DFT results

tetragonal GeO$_2$ (germanium dioxide) (space group I$\bar{4}$m2, tetragonal) was studied in DFT-r2SCAN (remark: signs depend on the cell's orientation), where its second-harmonic coefficient (d31) equals -1.82 pm/V. trigonal WMo$_2$Se$_2$S$_4$ (space group P3m1, trigonal) was studied in DFT-r2SCAN (remark: signs depend on the cell's orientation), where its second-harmonic coefficient (d22) equals -13.7 pm/V, its second-harmonic coefficient (d31) equals 2.45 pm/V and its second-harmonic coefficient (d33) equals 1.09 pm/V. Within DFT-r2SCAN, orthorhombic Mg$_2$(PO$_4$)Cl (space group Pna2$_1$, orthorhombic) (remark: signs depend on the cell's orientation) is found to have a second-harmonic coefficient (d32) of 0.25 pm/V, a second-harmonic coefficient (d31) of -0.16 pm/V and a second-harmonic coefficient (d33) of -0.02 pm/V. hexagonal Y$_2$AgAuO$_4$ (space group P$\bar{6}$m2, hexagonal) was studied in DFT-r2SCAN (remark: signs depend on the cell's orientation), where its second-harmonic coefficient (d22) equals 0.55 pm/V. orthorhombic Ca$_2$BiNbO$_6$ (space group Cmc2$_1$, orthorhombic) was studied in DFT-r2SCAN (remark: signs depend on the cell's orientation), where its second-harmonic coefficient (d33) equals 2.77 pm/V, its second-harmonic coefficient (d32) equals -1.39 pm/V and its second-harmonic coefficient (d31) equals -1.33 pm/V. Al2Si2O5(OH)4 (space group P1) was studied in DFT-r2SCAN (remark: signs depend on the cell's orientation), where its second-harmonic coefficient (d13) equals 0.03 pm/V, its second-harmonic coefficient (d11) equals -0.01 pm/V, its second-harmonic coefficient (d31) equals 0.01 pm/V and its second-harmonic coefficient (d23) equals 0.00 pm/V. monoclinic Cu$_2$Ga$_2$Se$_3$S (space group C2, monoclinic) was studied in DFT-r2SCAN (remark: signs depend on the cell's orientation), where its second-harmonic coefficient (d23) equals 41.9 pm/V, its second-harmonic coefficient (d14) equals 33.8 pm/V, its second-harmonic coefficient (d16) equals -30.1 pm/V and its second-harmonic coefficient (d22) equals 7.25 pm/V. Within DFT-r2SCAN, tetragonal AgGa$_5$Se$_4$S$_4$ (space group P$\bar{4}$2m, tetragonal) (remark: signs depend on the cell's orientation) is found to have a second-harmonic coefficient (d14) of 22.0 pm/V. orthorhombic zinc chloride was studied in DFT-r2SCAN (remark: signs depend on the cell's orientation), where its second-harmonic coefficient (d33) equals 1.53 pm/V, its second-harmonic coefficient (d31) equals -0.86 pm/V and its second-harmonic coefficient (d32) equals -0.73 pm/V. stillwellite-type strontium borophosphate was studied in DFT-r2SCAN (remark: signs depend on the cell's orientation), where its second-harmonic coefficient (d11) equals 0.11 pm/V. Within DFT-r2SCAN, wurtzite BP (space group P63mc) (remark: signs depend on the cell's orientation) is found to have a second-harmonic coefficient (d33) of -5.11 pm/V and a second-harmonic coefficient (d31) of 4.51 pm/V. Within DFT-r2SCAN, trigonal C$_6$H$_{15}$BrN$_3$NaO$_3$ (space group P31c, trigonal) (remark: signs depend on the cell's orientation) is found to have a second-harmonic coefficient (d33) of -0.63 pm/V, a second-harmonic coefficient (d11) of 0.35 pm/V and a second-harmonic coefficient (d31) of -0.10 pm/V. Within DFT-r2SCAN, rhombohedral Ba$_4$Ta$_2$WO$_{12}$ (space group R3m, rhombohedral) (remark: signs depend on the cell's orientation) is found to have a second-harmonic coefficient (d31) of 1.99 pm/V, a second-harmonic coefficient (d33) of -1.89 pm/V and a second-harmonic coefficient (d22) of 1.64 pm/V. Within DFT-r2SCAN, tetragonal Sr$_2$Ca$_2$BiSbO (space group I4mm, tetragonal) (remark: signs depend on the cell's orientation) is found to have a second-harmonic coefficient (d33) of 2.94 pm/V and a second-harmonic coefficient (d31) of 0.44 pm/V. tetragonal AgAlSiSe$_4$ (space group I$\bar{4}$, tetragonal) was studied in DFT-r2SCAN (remark: signs depend on the cell's orientation), where its second-harmonic coefficient (d14) equals 19.4 pm/V and its second-harmonic coefficient (d31) equals -1.73 pm/V. Within DFT-r2SCAN, ZrSe2 (space group P63mc) (remark: signs depend on the cell's orientation) is found to have a second-harmonic coefficient (d33) of -29.6 pm/V and a second-harmonic coefficient (d31) of 2.71 pm/V.